Calculated properties

crystal	system	theory	mean distance from Be to 3 O neighbours (for the defect's Be) [Å]	bond length Li-O (the shortest at the defect) [Å]
beta-gallia	pair made of interstitial Li and a Be substitutional on Ga, defect charge 0, Ga site with coordination number 4, local symmetry Cs	HSE06 at r2SCAN's lattice	1.567	1.780